DFT results

1. cubic AlIr [Pm-3m, cubic], free-standing (110) slab, 0.64 nm thick,, 3 atomic layers, with 7.9 N atoms/nm² adsorbed in an ordered layer on the top face: r2SCAN (remark: the adsorbed layer is unstable against desorbing as molecules) adsorbate height h_N measured from the film's topmost atom 0.75 Å, shortest N(ads)–Al interatomic distance 1.84 Å, shortest N(ads)–Ir interatomic distance 1.97 Å
2. the reaction cyclo[C(CH2CH3)CH2CH2CHCH]* → EtCpH* + H* on Ir(111), EtCpH: 1-ethylcyclopentadiene: rev-vdW-DF2 (remark: not checked against measurements) reaction energy with each species adsorbed separately -0.52 eV
3. gas-phase elimination of the SH⁻ anion from Bi(SH)<sub>2</sub>⁻ to leave Bi(SH): ωB97M-V//ωB97X-D3(BJ) (remark: not checked against measurements) 0 K dissociation energy 1.75 eV
4. Cl on O's site in amorphous In-Zn oxide (In:Zn = 2:1), at an O site originally bonded to In at 2.10 Å, In at 2.18 Å, In at 2.26 Å, In at 2.26 Å, Fermi level at the conduction band minimum, against ½Cl2 and ½O2: r2SCAN (remark: a learned potential made the glass; not checked against measurements; one site in one model; the ion has left its site, so it's more like an interstitial near a neutral vacancy; in a larger cell the conduction band may take its electrons) E<sub>form</sub>, charge state -1 2.71 eV
5. an isolated pair of neutral Ag and Lu atoms, lowest electronic state found, relative to the separate atoms: scalar-relativistic r2SCAN (remark: not checked against measurements) interaction potential at an internuclear distance of 0.4 Å 7524.9 eV, interaction potential at an internuclear distance of 0.45 Å 5215.0 eV, interaction potential at an internuclear distance of 0.5 Å 3659.5 eV, interaction potential at an internuclear distance of 0.6 Å 1946.9 eV, interaction potential at an internuclear distance of 0.7 Å 1105.7 eV, interaction potential at an internuclear distance of 0.8 Å 642.2 eV
6. dissociation step SiI(a) → I(a) + Si(a) on Ni<sub>2</sub>Si(100) (δ phase, Ni termination, b < a < c): harmonic transition-state theory on RPBE//rev-vdW-DF2 (remark: a bond is so stretched that an adsorbate may be little more than its pieces) 200 °C forward rate constant, log10(k/s⁻¹) 10.3, 300 °C forward rate constant, log10(k/s⁻¹) 10.6, 400 °C forward rate constant, log10(k/s⁻¹) 10.9
7. bare (-111)-oriented monoclinic HfO<sub>2</sub> surface, ordered monolayer of the thiol C6HF5S (R-SH → RS* + H*, R = pentafluorophenyl, H* on a surface anion), 3.44 molecules per nm², 3 per cell: rev-vdW-DF2 (remark: this kind of calculation missed its lab check; such changes were mostly too negative) work function change upon coating (vacuum level shift, no band bending) 0.87 eV
8. In-Ga-Zn oxide (amorphous, 1:3:6 metal atomic ratio), Zn atom (bonded to 4 O; 3.67 Å from the defect) at an O vacancy holding two H (charge +2; as one H on metal and a hydroxyl; the missing O was bonded to 1 Ga and 3 Zn; nearest metals Ga at 1.8 Å, Zn at 2.1 Å, Zn at 2.3 Å, Zn at 2.8 Å and Zn at 3.3 Å): LAK on r2SCAN geometries (remark: such values missed their lab check; a learned potential made the glass; the structure isn't a minimum in HSE06) C_Q(⁶⁷Zn) 17.4 MHz
9. NiSi2 [Fm-3m], off-center C on Ni's site: LAK + defect scattering theory (remark: not checked against measurements; the real crystal may never be dilute in its defects) specific residual resistivity (dilute limit) 45.4 μΩ cm per at.%
10. pristine ruthenium (0001) substrate, O atom (in C2H3O; bonded to C, and to Ru of the surface) of reacted MeCHO (split into C2H3O (on Ru) and H (on Ru)), coverage 0.99 per nm²: RPBE ΔSCF on r2SCAN+rVV10 geometries (remark: not checked against measurements; other products may be lower) core-level O 1s binding-energy shift (relative to O bonded to C in gaseous MeCHO, after adding the adsorbate-free surface's work function) -2.67 eV
11. alpha-Al<sub>2</sub>O<sub>3</sub>, substitutional P on the O site (PO): HSE06 P–O nearest-neighbour bond length for charge +7 1.51 Å, Δr(P) from the lattice site, q = +7 2.15 Å, P–O nearest-neighbour bond length for charge +5 1.53 Å, Δr(P) from the lattice site, q = +5 1.29 Å, P–O nearest-neighbour bond length for charge +4 1.60 Å, Δr(P) from the lattice site, q = +4 1.27 Å
12. gaseous WO2Me, name: methyldioxotungsten: r2SCAN-D4//ωB97X-D3(BJ) (remark: not checked against measurements) vertical ionization potential 9.12 eV, adiabatic IE 8.58 eV, VEA 1.53 eV, EA (adiabatic) 1.70 eV, vertical detachment energy of the anion 1.99 eV
13. a-MoO<sub>3</sub> with 4.1 OH/nm² (Mo native oxide model), reaction O-H* + MoCl5 → O-MoCl4* + HCl (with that O pulled off the surface), 1.46 nm² cell: optB88-vdW//r2SCAN+rVV10 (remark: r2SCAN+rVV10 missed its lab check on barriers; from a constrained structure, not a true saddle; one patch of a glass that a learned potential made) activation barrier relative to the adsorbed state 0.76 eV, apparent activation energy relative to the separated reactants -0.44 eV
14. tetragonal Al<sub>3</sub>Ru<sub>2</sub> [I4/mmm, tetragonal], substitutional Co on the Al site (CoAl), the 2a Al site: PBEsol (remark: not checked against measurements; it's magnetic in only some functionals) E<sub>f</sub> − E<sub>f</sub>,min for Co sites, Ru-rich limit bounded by zero native defect formation energy 0.25 eV, E<sub>f</sub> − E<sub>f</sub>,min for Co sites, Al-rich limit bounded by zero native defect formation energy 3.09 eV, formation energy relative to the most stable Co site, at the midpoint of the chemical potential range 1.28 eV
15. underdense amorphous InGaZnO<sub>4</sub> of density 5.24 g/cm³, O atom (bonded to 1 In and 2 Ga; 2.55 Å from the defect) at an O vacancy holding one H (charge -1; as H on metal; the missing O was bonded to 1 In, 1 Ga and 1 Zn; nearest metals Zn at 1.5 Å, Ga at 1.9 Å, In at 2.2 Å, Zn at 2.7 Å and In at 3.1 Å): HSE06 on r2SCAN geometries (remark: such values missed their lab check; a learned potential made the glass; metals trap two of the electrons, and in HSE06 such forms are almost never as stable as charge +1) oxygen-17 quadrupolar coupling C_Q 5.82 MHz
16. amorphous In-Ga-Zn oxide (In:Ga:Zn = 1:3:2), Ga atom (bonded to 4 O; 3.62 Å from the defect) at interstitial H (charge +1; as a hydroxyl; nearest metals Ga at 2.5 Å, Ga at 2.6 Å, In at 2.9 Å, In at 3.3 Å and Zn at 3.5 Å): r2SCAN (remark: not checked against measurements; a learned potential made the glass; without the cell's charged background, about 0.2 eV higher per unit of positive charge; with the core hole its sign may differ) Ga 1s BE shift (initial state only) vs. mean Ga BE of the defect-free film 0.16 eV, initial-state Ga 1s core-level binding energy shift relative to the same atom in the defect-free structure 0.00 eV
17. the reaction AlHCl* → AlH* + Cl* on Cu(111): rev-vdW-DF2 length of the breaking Al-Cl bond in the transition state 3.11 Å, ν‡ (magnitude of the imaginary frequency, fixed slab) 62 cm⁻¹, transition-state net Bader charge of the adsorbate 0.40 e, ZPE difference between transition state and initial state -0.02 eV
18. gas-phase reaction Mo(OMe)5 → Mo(OMe)4 + OMe: a collision-limit estimate on CCSD(T)//PBE0-D3(BJ) (remark: not checked against measurements; a ground state's spin is unsure) log10 k<sub>∞</sub> (s⁻¹), upper bound, 200 °C -16.0, log10 k<sub>∞</sub> (s⁻¹), upper bound, 300 °C -10.1, log10 k<sub>∞</sub> (s⁻¹), upper bound, 400 °C -6.0
19. cubic AsGa, substitutional Pb on the Ga site (PbGa): DD-RSH-CAM Pb–As nearest-neighbour bond length for charge +1 2.63 Å, Δr(Pb) from the lattice site, q = +1 0.09 Å, Pb–As nearest-neighbour bond length for charge 0 2.69 Å, Δr(Pb) from the lattice site, q = 0 0.06 Å, Pb–As nearest-neighbour bond length for charge -1 2.75 Å, Δr(Pb) from the lattice site, q = -1 0.71 Å
20. an O vacancy near the interface of amorphous Al2O3 on amorphous InGa3Zn2O8, 4.9 Å into the amorphous InGa3Zn2O8 from interface 1, at a site bonded to 1 Ga + 1 In + 1 Zn: r2SCAN (remark: one site in one model; a lower structure may be missing; the same calculation in HSE06 missed its lab check) effective correlation energy U for defect charge q = +1 0.06 eV
21. sphalerite-type Zn<sub>0.67</sub>Mg<sub>0.33</sub>O with Y occupying 8.33% of the cation sublattice and compensating vacancies occupying 4.17% of it, stress-free, one quasi-random Zn26Mg16Y4O48 cell: HSE06 on r2SCAN+rVV10 geometries (remark: not checked against measurements) energy relative to the wurtzite-type (B4) structure 32.3 meV per formula unit
22. alpha-quartz GeO<sub>2</sub>, H at an interstitial site (H<sub>i</sub>), charge 0, spin 1/2, about C1 symmetry, nucleus: Ge with 4 O at 1.73 to 1.75 Å, 3.21 Å from the atom with the most spin: DD-PBE0 on HSE06 geometries (remark: this charge is never the stable one) nuclear quadrupole coupling constant C<sub>Q</sub> of ⁷³Ge 15.2 MHz, spin density integrated over the atom's Voronoi cell 0.016 electrons
23. wurtzite AlN, vacant N site (VN), charge +2, spin 1/2, about C3v symmetry, nucleus: Al with 4 N at 1.88 to 1.89 Å, 3.14 Å from the atom with the most spin: DD-PBE0 on HSE06 geometries (remark: the isotropic part lacks core polarization) ²⁷Al isotropic hyperfine coupling constant 9.33 MHz, ²⁷Al anisotropic hyperfine constant b (A∥ = a + 2b) 0.39 MHz
24. Si(nPr)(OMe)3 adsorbed on dried amorphous SiO2, with strained, exposed Si and 1.4 free OH per nm², coverage 0.69 per nm², intact: r2SCAN+rVV10 (remark: this method missed its lab check; one small patch, and a learned potential made the glass; the surface is metastable, as it has a lower form) E<sub>ads</sub> (negative for stable adsorption) -2.10 eV
25. TiI4 adsorbed on bare RuAl(110), coverage 1.00 per nm², intact: r2SCAN+rVV10 (remark: partly dissociated, with a bond stretched by over 18%; at best metastable, as a reacted form is lower in r2SCAN+rVV10) q<sub>ads</sub> (Bader, net) -0.20 e, Φ(with adsorbate) − Φ(without adsorbate) -0.49 eV
26. the gas-phase dissociative ionization e⁻ + SiF3(SH) → SiF3 + SH⁺ + 2 e⁻: B2GP-PLYP-D3(BJ)//ωB97X-D3(BJ) (remark: not checked against measurements) thermochemical reaction threshold ΔE(0 K) 14.34 eV
27. the gas-phase dissociation GaMe2(OEt) → GaMe(OEt) + CH3: CCSD(T)//ωB97X-D3(BJ) (remark: not checked against measurements) BDE at 0 K 3.24 eV
28. the reaction Cu(dmap)* → Cu(CH3N(CH3)CH2C(CH3)O)* + H* on Al-terminated θ-CuAl2(001), dmap: 1-dimethylamino-2-propoxide: r2SCAN+rVV10//rev-vdW-DF2 (remark: the same calculation in rev-vdW-DF2 missed its lab check; the barrier may be too low, as DFT didn't follow the whole path) E<sub>a</sub> from the adsorbed reactant 1.90 eV
29. Al/Ta co-substituted Pca2₁ Hf<sub>0.5</sub>Zr<sub>0.5</sub>O<sub>2</sub> (Al on 6.25% of cation sites, Ta on 6.25% of cation sites), stress-free, one quasi-random Hf14Zr14Al2Ta2O64 cell, single domain, axis 1 the long one and 3 along the polarization as counted from fluorite: r2SCAN (remark: not checked against measurements) piezoelectric charge constant d33 -2.1 pm/V, piezoelectric charge constant d31 -8.5 pm/V, piezoelectric charge constant d32 -1.8 pm/V, piezoelectric charge constant d15 -7.5 pm/V, piezoelectric charge constant d24 8.9 pm/V, substrate-clamped piezoelectric response d33,f along c -4.38 pm/V
30. two-atom system of uncharged F and Kr in free space, lowest electronic state found, relative to the separate atoms: scalar-relativistic LDA (remark: not checked against measurements) interaction potential at an internuclear distance of 1 Å 46.96 eV, interaction potential at an internuclear distance of 1.1 Å 28.26 eV, interaction potential at an internuclear distance of 1.2 Å 17.28 eV, interaction potential at an internuclear distance of 1.3 Å 10.65 eV, interaction potential at an internuclear distance of 1.4 Å 6.466 eV, interaction potential at an internuclear distance of 1.5 Å 3.719 eV
31. gas-phase dissociation GeH2(OMe2) → GeH(OMe2) + H: B2GP-PLYP-D3(BJ)//ωB97X-D3(BJ) (remark: not checked against measurements) BDE at 0 K 2.93 eV
32. bare C54-TiSi2(001), reaction Mo(NtBu)2(NMe2)2 → Mo(NtBu)2(NMe2)* + NMe2* (Mo(NtBu)2(NMe2)2 = bis(tert-butylimido)bis(dimethylamido)molybdenum), 1.57 nm² cell, gas at 10 Pa: transition-state theory on optB88-vdW//r2SCAN+rVV10 (remark: r2SCAN+rVV10 missed its lab check on sticking probabilities; an upper limit; includes a rearrangement of the surface; no saddle was found; other bonds change too; the adsorbed molecule has a nearly broken bond; the slab has a lower form) log₁₀ of the net reaction rate per surface site (s⁻¹) at 150 °C, side reactions ignored 4.2, log₁₀ of the net reaction rate per surface site (s⁻¹) at 250 °C, side reactions ignored 4.1, log₁₀ of the net reaction rate per surface site (s⁻¹) at 350 °C, side reactions ignored 4.1, log₁₀ of the net reaction rate per surface site (s⁻¹) at 450 °C, side reactions ignored 4.0